Computed values

With r2SCAN molecular dynamics, we obtain for the recoil ejection of Au from the surface of pristine gold (100) surface (E_recoil = 4.465 eV, directed along the outward normal, on the topmost Au (8 Au–Au bonds to the slab), A_cell = 1.35 nm², T = 0 K, single run) a force pulling the Au atom back toward the surface at 262.35 fs of 0.53 eV/Å and a force pulling the Au atom back toward the surface at 346.35 fs of 0.26 eV/Å.